DFT results

| Crystal | Symmetry | Theory | Remark | ΔH$_f$ [eV atom⁻¹] |
|---|---|---|---|---|
| TiCo2PtSi5 | P3m1 | r2SCAN meta-GGA | - | -0.53 |
| TiPd$_3$Au$_2$ | Cmmm | r2SCAN+rVV10 | - | -0.47 |
| Cd4SeS3 | Cmmm | r2SCAN meta-GGA | - | -0.69 |
| HfSn$_2$PtSe$_8$ | P2/m | SCAN | doubtful: it includes the strain energy of another functional's geometry | -0.63 |
| NbRh$_2$ | I4/mmm | TM | - | -0.28 |
| AgCu$_2$PTe$_4$ | Ama2 | r2SCAN meta-GGA | - | 0.03 |
| CsRbBa2P2 | P-4m2 | DFT (PBEsol) | - | -0.60 |
| C2H6IAs | Pbca | PET-OMAD-S+D3(BJ) (machine-learned potential) | - | -0.18 |